crystal  symmetry  system  theory  remark  result
Sn2ZnO3  No. 59  isolated sheet, 2 layers  rVV10  -  calculated band gap 1.51 eV
MgCd5S2Se4  No. 146  neutral V_Cd defect (next to 4 Se), 24-atom cell, from the pure elements  LDA  doubtful: it includes the strain energy of another functional's geometry  defect formation energy 3.73 eV
americium(III) oxychloride (AmOCl)  No. 129  -  mBEEF  -  largest spin moment on one atom 6.138 μB
Ag2Te2O7  Imma  Nb substituting for Te (site 2 of 2), 1 in 8  HSE06  -  substitution energy -6.14 eV
Sc3P2Bi  No. 194  Ti_Sc defect (3-fold site), 1 in 18  r2SCAN  -  density of states within about 0.4 eV of the Fermi level 0.390 states/eV per atom
AlSbSe4  C2/m  neutral Se interstitial, 36-atom cell  HSE06+D3(BJ)  -  density of states within about 0.4 eV of the Fermi level 0.237 states/eV per atom
ferrous tantalate (FeTa2O6)  No. 12  -  r2SCAN  -  mean electron mass 1.82 m_e
Mg3HfCo8  No. 156  neutral Mg_Co defect (site 4 of 4), 36-atom cell, from the pure elements  SevenNet-0 (machine-learned potential)  -  defect formation energy 0.82 eV
Sr8AuN4  No. 166  La_Sr defect (site 1 of 2), 1 in 16  r2SCAN  -  density of states within about 0.4 eV of the Fermi level 0.267 states/eV per atom
Ga2B3P5  No. 44  Sn_P defect (next to 1 B), 1 in 15  PBEsol  -  substitution energy 2.23 eV
V2CSi  No. 194  -  TM  -  density of states within about 0.4 eV of the Fermi level 0.558 states/eV per atom
(100)-oriented Y4CS3 surface  No. 139  13.4 Å film  r2SCAN  -  mean distance to the nearest neighbour 2.566 Å; distance between the film's outermost nuclei 11.26 Å; shortest distance between two atoms 2.366 Å